Simulation summary

## gaseous AlMeCl2(thf), thf: tetrahydrofuran
PBE0-D3(BJ) results
central-atom-to-ligand Al-C distance: 1.941 Å
shortest center-to-ligand Al-Cl distance: 2.130 Å
maximum Al-Cl distance between the central atom and its ligands: 2.146 Å
central-atom-to-ligand Al-O distance: 1.919 Å
IAO partial charge of the central Al atom: 1.03 e
Bader partial charge on the Al centre: 2.41 e

## amorphous In-Ga-Zn oxide (In:Ga:Zn = 5:1:6), metal with the most spin at an O vacancy (charge +1)
LAK on r2SCAN geometries results
remark: not checked against measurements; a learned potential made the glass; the isotropic part lacks core polarization; such forms are almost never the stable ones; most sites may ionize in a larger cell
isotropic ¹¹⁵In hyperfine coupling (mean over 10 sites where that is In): 2827 MHz
A_iso(¹¹⁵In) (min. of 10 sites where that metal is In): 1300 MHz
maximum isotropic ¹¹⁵In hyperfine coupling constant among 10 sites where that atom is In: 4748 MHz
scatter (1σ) of the isotropic ¹¹⁵In hyperfine coupling (over 10 sites where that is In): 1082 MHz
isotropic ¹¹⁵In hyperfine coupling (mean over the 3 sites where it's bonded to 3 O): 3927 MHz
isotropic ¹¹⁵In hyperfine coupling (mean over the 6 sites where it's bonded to 4 O): 2259 MHz

## gas-phase SnH3Br fragmenting into SnH2Br and atomic hydrogen
B2GP-PLYP-D3(BJ)//ωB97X-D3(BJ) results
remark: not checked against measurements
ΔE_diss(0 K): 3.04 eV

## polar orthorhombic (Pca21) ZrO2 with La on 6.25% of the cation sites and compensating vacancies on 1.56% of the O sites, (001) film at +3% biaxial strain, one quasi-random Zr30La2O63 cell
LDA results
remark: not checked against measurements
tr(ε^S)/3 (static, relative): 29.3
κ along the surface normal of the film (static, fixed strain): 30.5
average high-frequency dielectric constant ε_∞: 5.43
static dielectric constant for E ∥ a (long axis), clamped cell: 24.0
static dielectric constant along b at fixed strain: 33.3
static dielectric constant along the polar c axis at fixed strain: 30.5

## surface reaction H2O* + Cl* → HCl* + OH* on the Si-terminated (111) surface of C54 TiSi2
RPBE//rev-vdW-DF2 results
activation energy relative to the separately adsorbed reactants: 0.28 eV

## O vacancy with one extra H atom near the interface between (001)-oriented bixbyite In2O3 and an amorphous Al2O3 overlayer, 2.4 Å from interface 1, on the bixbyite In2O3 side
HISS results
remark: one site in one model; shallow levels aren't counted; the passivant doesn't stay bonded at the defect; its depth differs with its charge
charge state of lowest formation energy with E_F at the VBM of In2O3 in the bixbyite structure: 3 e
equilibrium charge state (E_F at the CBM of bixbyite-type In2O3): 1 e

## substitutional Ga on the Sn site in freestanding 1T-SnSe2 monolayer
dielectric-dependent range-separated hybrid r2SCAN results
remark: such values missed their lab check
(+2/+1) level relative to the valence band maximum: 0.54 eV
(+2/+1) level's depth below the conduction band minimum: 1.83 eV
(+2/+1) charge transition level relative to the vacuum level: -6.51 eV
(+1/-1) level relative to the valence band maximum: 1.14 eV
(+1/-1) level's depth below the conduction band minimum: 1.22 eV
(+1/-1) charge transition level relative to the vacuum level: -5.90 eV

## the reaction MoO2* → MoO* + O* on Mo/Si-terminated tetragonal MoSi2(110)
harmonic transition-state theory on r2SCAN+rVV10//rev-vdW-DF2 results
remark: the same calculation in rev-vdW-DF2 missed its lab check on barriers
log10(k_f/s⁻¹) at 200 °C: -3.2
log10(k_f/s⁻¹) at 300 °C: -0.5
log10(k_f/s⁻¹) at 400 °C: 1.5
log10(k_rev/s⁻¹) at 300 °C, per site at unit coverages: 7.6

## a-HfO2 with OH coverage of 6.7 nm⁻², surface Hf atom (bonded to 6 O, and to O of the adsorbate; 3.2 Å below the adsorbate-free surface's top heavy atom) beside intact adsorbed HCOOH, surface coverage 0.84 nm⁻²
HSE06 ΔSCF on r2SCAN+rVV10 geometries results
remark: its lab check passed, but had no case like this; one small patch, and a learned potential made the glass; its calibration, in a metal, may not carry over; at best metastable, as a reacted form is lower; less sure for a transition metal in a compound
hafnium 4f7/2 ionisation energy referred to the adsorbate-free surface's vacuum level after calibration against a single measured line: 20.92 eV

## amorphous In-Ga-Zn oxide (In:Ga:Zn = 3:1:2), O atom (bonded to 1 In and 3 Zn; to 1 In and 4 Zn without the defect; 2.91 Å from the defect) at an O vacancy holding one H (charge -1; as H on metal; the missing O was bonded to 2 In, 1 Ga and 1 Zn; nearest metals Zn at 1.9 Å, Ga at 2.0 Å, In at 2.1 Å, In at 2.4 Å and Ga at 3.4 Å)
LAK on r2SCAN geometries results
remark: such values missed their lab check; a learned potential made the glass; it may ionize in a larger cell; metals trap two of the electrons, and in HSE06 such forms are almost never as stable as charge +1
¹⁷O C_Q: 1.50 MHz

## underdense amorphous InGaZnO4 of density 5.53 g/cm³, Ga atom (neighbours O at 1.83, 1.85 and 1.87 Å; H at 1.63 Å; nearest metal Ga at 3.10 Å; 1.63 Å from the defect) at an O vacancy holding one H (charge +1; as H on metal; the missing O was bonded to 1 Ga and 2 Zn; nearest metals Ga at 1.7 Å, Zn at 1.8 Å, Zn at 2.4 Å, Zn at 3.3 Å and Zn at 3.4 Å)
HSE06 on r2SCAN geometries results
remark: such values missed their lab check; a learned potential made the glass
⁷¹Ga C_Q: -10.5 MHz
quadrupole asymmetry parameter η: 0.65

## bare Ir(111) slab, surface Ir atom (bonded to 9 Ir; level with the surface's top heavy atom; one of 16 alike)
RPBE ΔSCF on r2SCAN+rVV10 geometries results
binding energy of the Ir 4f7/2 photoemission line (zero at the Fermi level, calibrated using one measured line): 60.34 eV
E_B(Ir 4f7/2) − E_B(substrate Ir 4f7/2): -0.47 eV

## gas-phase reaction W(SiMe3)F5 → WF5 + SiMe3
PBE0-D3(BJ) results
initial-state W-Si bond length for the ligand that is lost: 2.618 Å
total Wiberg-Mayer bond order to the leaving ligand: 0.74
compliance-based force constant of the bond that breaks: 132 N/m
net Bader charge on the leaving group in the reactant: 0.55 e
unrelaxed electronic dissociation energy: 246 kJ/mol

## TiAl3 in I4/mmm, Hf on Ti's site
r²SCAN results
net Bader charge of hafnium: 0.65 e
magnetic moment on the Hf atom: 0.0 Bohr magnetons
Ω_rel: 5.8 Å^3
d_min(Hf-Al): 2.76 Å

## amorphous TiO2 with 4.1×10¹⁴ OH/cm², reaction O-[C3H9Si]* + MoCl5 → O-MoCl4* + [C3H9Si]Cl at a full inhibitor layer of (dimethylamino)trimethylsilane (bound by SiMe3(NMe2) + H* → SiC3H9* + C2H7N; 3.4 per nm²), simulation cell cross-section 1.46 nm²
HSE06-D3(BJ)//r2SCAN+rVV10 results
remark: not checked against measurements; a surface atom is drawn up, over an unknown barrier; one patch of a glass that a learned potential made; other bonds change too
adsorbed-product state energy with respect to the isolated reactants: -0.50 eV
overall energy change of reaction from isolated reactants to isolated products: -0.59 eV

## MoO2(NH)Cl2 bound to the (001) face of β-Mo2N terminated by both molybdenum and nitrogen
rev-vdW-DF2 results
nitrogen–hydrogen bond length in the adsorbate: 1.02 Å
molybdenum–oxygen bond length in the adsorbate: 1.89 Å

## NiPdSi in P-62m, r2SCAN structure
LAK results
areal ballistic conductance for transport normal to the (0001) plane: 0.440 ×10¹⁵ S/m²
areal ballistic conductance for transport normal to the (10-10) plane: 0.353 ×10¹⁵ S/m²
areal ballistic conductance for transport normal to the (11-20) plane: 0.360 ×10¹⁵ S/m²
areal ballistic conductance for transport normal to the (10-11) plane: 0.409 ×10¹⁵ S/m²

## gas-phase reaction Ga(NEt2)3 + H2S → Ga(NEt2)2(SH) + HNEt2
r2SCAN-D4//PBE0-D3(BJ) results
remark: not checked against measurements; the reactants first form a complex; the barrier from the reactants' complex may be much higher
single-step enthalpy of the transition state relative to separated reactants at 298 K: -16.8 kJ/mol

## bare Rh(111) slab, surface Rh atom (bonded to 9 Rh, and to Cl and Ta of the adsorbate; 0.2 Å above the adsorbate-free surface's top heavy atom; one of 2 alike) beside intact adsorbed TaCl5, surface coverage 1.01 nm⁻²
PBEsol ΔSCF on r2SCAN+rVV10 geometries results
remark: its lab check passed, but had no case like this
binding energy of the Rh 3d5/2 photoemission line (zero at the Fermi level, calibrated using one measured line): 307.01 eV
E_B(Rh 3d5/2) − E_B(substrate Rh 3d5/2): -0.21 eV

## Ca-doped polar orthorhombic ZrO2 (Pca2₁) with Ca on 3.12% of cation sites and charge-compensating vacancies on 1.56% of O sites, (111) film, equibiaxial strain -1%, one SQS realization, cell contents Zr31CaO63
r2SCAN+rVV10 results
remark: not checked against measurements
tr(ε^S)/3 (static, relative): 24.5
κ along the surface normal of the film (static, fixed strain): 25.6
average high-frequency dielectric constant ε_∞: 4.99
static dielectric constant for E ∥ a (long axis), clamped cell: 20.8
static dielectric constant along b at fixed strain: 25.3
static dielectric constant along the polar c axis at fixed strain: 27.3

## a-In–Ga–Zn–O with cation ratio In:Ga:Zn = 1:1:4, H atom (neighbours Zn at 1.72 Å (which has 3 O), Zn at 1.76 Å (4 O); nearest O at 2.41 and 2.44 Å) at interstitial H (charge 0; as H on metal; nearest metals Zn at 1.7 Å, Zn at 1.8 Å, Ga at 3.1 Å, Ga at 3.2 Å and Zn at 3.7 Å)
r²SCAN results
remark: a learned potential made the glass; the structure isn't a minimum in HSE06; this form is never the stable one in HSE06
integrated s spin density within the atom's PAW sphere: 0.163 electrons

## gallium monophosphide, V_{Ga}, charge -2, spin 1/2, about C3v symmetry, nucleus: Ga with 4 P at 2.36 to 2.37 Å, 4.5 Å from the atom with the most spin, mean of 3 alike
r2SCAN on HSE06 geometries results
remark: the isotropic part lacks core polarization; in a test radical the isotropic part was over 25% off the all-electron value
A_iso(⁶⁹Ga): -10.1 MHz
dipolar hyperfine coupling T(⁶⁹Ga) (A∥ = A_iso + 2T): -0.40 MHz

## gas-phase reaction ScBr3 → ScBr2 + Br
a collision-limit estimate on ωB97M(2)//PBE0-D3(BJ) with Lindemann falloff results
remark: not checked against measurements
upper-limit log10 k (k in s⁻¹) at 300 °C with 100 Pa of N2 as bath gas: -24.8

## Hf in place of one Co atom 0.9 Å below the Co/Si-terminated CoSi(100) surface
rev-vdW-DF2 results
height of Hf relative to the top atomic plane of the clean surface: -0.43 Å
distance of Hf from the ideal lattice position: 0.79 Å
Hf–Co nearest-neighbour distance: 2.61 Å
Hf–Si nearest-neighbour distance: 2.63 Å
Bader effective charge of Hf: 1.45 e
maximum host-atom displacement: 1.18 Å